DFT results

We ran PBEsol on NbTaCSi [R3m] (on the lattice of HfTaCSi) and found that its calculated electronic band gap is 0.0 eV. We ran LAK on TaNbMoSi₆ [P222₁] (P2221 order with 100% unlike pairs) (remark: doubtful: it includes the strain energy of another functional's geometry) and found that its heat of formation is -0.4 eV per atom.